DFT results

At the r2SCAN level, Bi2AuNpO8 (P-1) shows a heat of formation of -1.57 eV atom⁻¹.

At the r2SCAN+rVV10 level, BaEuCu₂Sb₂ (P3̄m1) shows an imaginary dielectric function ε_2 (interband only) at 3 eV of 8.0 and an imaginary dielectric function ε_2 (interband only) at 5 eV of 6.5.